DFT results

compound; space group; system; method; ΔEf [eV/atom]
Cs2KBiF6; I4/m, tetragonal; -; r2SCAN meta-GGA; -2.86
Ba2Be(BO3)2; C2, monoclinic; without spin polarization; r²SCAN+rVV10; -2.99
NaLiCrO3; Cc, monoclinic; -; r²SCAN+U; -2.14
Ni2Sb3As3; R-3, rhombohedral; -; r2SCAN meta-GGA; -0.14
Na2CuAuBr6; P1, triclinic; -; r2SCAN meta-GGA; -0.89
Li3TaS4; Pmn2_1, orthorhombic; -; r2SCAN meta-GGA; -1.37
RbMnVO4; P6_3, hexagonal; -; DFT (PBE); -2.13
KLiSe; P4/nmm, tetragonal; -; r2SCAN meta-GGA; -1.41
CoGa4; I4/mmm; -; r2SCAN meta-GGA; -0.02
Hf3Ni3Sb4; R3m, rhombohedral; -; r²SCAN+rVV10; -0.55
VCo5PdPt; Amm2, orthorhombic; -; r2SCAN meta-GGA; -0.12
Li14Ba2Pt3; R-3m, rhombohedral; -; r2SCAN meta-GGA; -0.28